DFT results

compound	space group	theory	result
Ag3(AsF6)I2	C2/m	r2SCAN+rVV10	field gradient Vzz (As) -0.73 ×10²¹ V/m²; field gradient's asymmetry (As) 0.89; quadrupole coupling size (As) 5.51 MHz; highest NQR line (As) 3.09 MHz; field gradient Vzz (I) 20.9 ×10²¹ V/m²; field gradient's asymmetry (I) 0.16
monoclinic MnBF5	C2/c	r2SCAN+U	field gradient Vzz (Mn) -9.71 ×10²¹ V/m²; field gradient's asymmetry (Mn) 0.11; quadrupole coupling size (Mn) 77.5 MHz; highest NQR line (Mn) 23.2 MHz; field gradient Vzz (B) -0.103 ×10²¹ V/m²; field gradient's asymmetry (B) 0.79
Rb2MnTe2	Ibam	r2SCAN+rVV10	field gradient Vzz (Rb) -1.53 ×10²¹ V/m²; field gradient's asymmetry (Rb) 0.15; quadrupole coupling size (Rb) 4.93 MHz; highest NQR line (Rb) 2.47 MHz; field gradient Vzz (Mn) -0.94 ×10²¹ V/m²; field gradient's asymmetry (Mn) 0.63
orthorhombic Nb2Ba2TeO10	Pbca	r2SCAN meta-GGA	field gradient Vzz (Ba) -3.87 ×10²¹ V/m²; field gradient's asymmetry (Ba) 0.61; quadrupole coupling size (Ba) 22.1 MHz; highest NQR line (Ba) 11.7 MHz; field gradient Vzz (Nb) -5.85 ×10²¹ V/m²; field gradient's asymmetry (Nb) 0.84